DFT results

SCAN+rVV10 gives the (001) face of Ba3CaMg (space group Cmcm) (9.3 Å thick layer) an E_vac − EF of 2.6 eV.